Computed values

## triclinic Bi4RbCs3H4 (space group P1)
ωB97X results
calculated electronic band gap: 4.33 eV

## TlHBr2, thin (100)-oriented layer, thickness ≈ 7 Å, indices referred to the ordered cell
HISS+SOC results
calculated electronic band gap: 3.57 eV